DFT results

Q: What does DFT (PBE) give for TaWN2 [Pmc21]?
A: The near-Fermi-level density of states (DOS, window half-width ≈ 0.4 eV) is 0.394 states/eV per atom.